## neighbouring upper- and lower-sublayer S vacancies in free-standing monolayer 1T-SnS$_{2}$
dielectric-dependent range-separated hybrid r²SCAN results
remark: a charge is only barely stable
highest stable charge: 2 e
lowest stable charge: -2 e

## Si, Ti$_\text{i}$
HSE06 results
remark: a lower state may be missing; a charge may not be stable; this method missed its lab check
highest stable charge: 2 e

## triclinic ordered Hf$_{0.5}$Zr$_{0.5}$O$_{2}$ (space group P-1), Si$_\text{Hf}$, ordered alloy
r²SCAN with HSE06 band edges results
remark: the carriers may be the host's own; a charge may not be stable; a further charge may be stable
highest stable charge: 4 e

## In1 Sb1, As$_\text{i}$
r²SCAN+rVV10 with HSE06 band edges results
remark: a lower state may be missing; this method missed its lab check
highest stable charge: 1 e
lowest stable charge: 0.00 e

## Sn-substitutional Ga in freestanding ML 1T-SnSe$_{2}$
dielectric-dependent range-separated hybrid r²SCAN results
remark: a further charge may be stable
highest stable charge: 2 e
lowest stable charge: -1 e

## Se_Ge substitutional impurity in free-standing monolayer GeSe with a puckered honeycomb lattice
dielectric-dependent range-separated hybrid r²SCAN results
remark: a charge is only barely stable
highest stable charge: 2 e
lowest stable charge: -2 e

## cubic C (space group Fd-3m), F$_\text{i}$
DD-RSH-CAM results
remark: a lower state may be missing; this method missed its lab check
highest stable charge: 1 e
lowest stable charge: -1 e

## ZnTe (zinc telluride) (space group F-43m, #216), substitutional B on the Zn site
HSE06 results
remark: this method missed its lab check
highest stable charge: 1 e
lowest stable charge: -1 e

## monoclinic O3 W1 (space group P2$_{1}$/c), Ge$_\text{W}$
DD-RSH-CAM results
remark: a further charge may be stable
highest stable charge: 3 e
lowest stable charge: -2 e

## zinc-blende SiC, Zn$_\text{C}$
r²SCAN with HSE06 band edges results
remark: a further charge may be stable
highest stable charge: 4 e
lowest stable charge: 0.00 e

## bromellite (BeO), Sb$_\text{Be}$
DD-RSH-CAM results
remark: a further charge may be stable
highest stable charge: 3 e
lowest stable charge: -5 e

## Ga1 P1, B$_\text{P}$
DD-RSH-CAM results
remark: a further charge may be stable
highest stable charge: 0.00 e
lowest stable charge: -2 e

## orthorhombic N2 O1 Si2 (space group Cmc2$_{1}$), W$_\text{Si}$
r²SCAN with HSE06 band edges results
highest stable charge: 2 e
lowest stable charge: -3 e

## zinc-blende Ge$_{0.5}$Si$_{0.5}$, Ca$_\text{Si}$
HSE06 results
highest stable charge: 1 e
lowest stable charge: -2 e

## zinc-blende AlP (space group F-43m), W$_\text{i}$
r²SCAN with HSE06 band edges results
remark: a lower state may be missing; a charge may not be stable
highest stable charge: 3 e

## alpha-GeTe (space group R3m), La on Ge's site
r²SCAN+rVV10 with HSE06 band edges results
remark: a further charge may be stable; this method missed its lab check
highest stable charge: 1 e
lowest stable charge: 0.00 e

## gamma-InSe (space group R3m), Cl$_\text{Se}$, Wyckoff 3a site, 3-fold coordinated by In, mean neighbour distance 2.65 Å
DD-RSH-CAM results
remark: a charge may not be stable; a further charge may be stable; this method missed its lab check
highest stable charge: 1 e
lowest stable charge: -1 e

## 2H-MoSe2 (space group P63/mmc), Y on Mo's site
DD-RSH-CAM results
remark: this method missed its lab check
highest stable charge: 0.00 e

## rhombohedral Ga1 In1 O4 Zn1 (space group R3m), Zr$_\text{Ga}$
r²SCAN with HSE06 band edges results
remark: a further charge may be stable; this method missed its lab check
highest stable charge: 1 e
lowest stable charge: 0.00 e

## tellurantimony (Sb$_{2}$Te$_{3}$), Sn$_\text{Te}$, Wyckoff 6c, CN = 3 (Sb), d$_{avg}$ = 3.00 Å
HSE06 results
remark: a lower state may be missing; a further charge may be stable; this method missed its lab check
highest stable charge: 0.00 e
lowest stable charge: -2 e

## Al1 N1, Fe$_\text{i}$
HSE06 results
remark: a lower state may be missing; a charge may not be stable; this method missed its lab check
highest stable charge: 3 e

## alpha-Si3N4 (space group P31c), B on N's site, on the 2a site with 3 Si neighbours at a mean 1.73 Å
r²SCAN with HSE06 band edges results
remark: a charge may not be stable; the carriers may be the host's own
highest stable charge: 2 e

## monoclinic Bi1 Sb1 Te3 (space group P2/m), Hf$_\text{Bi}$, ordered alloy
DD-RSH-CAM results
remark: a further charge may be stable; this method missed its lab check
highest stable charge: 1 e
lowest stable charge: 0.00 e

## F adatom on free-standing monolayer GaTe
HSE06 results
highest stable charge: 1 e
lowest stable charge: -1 e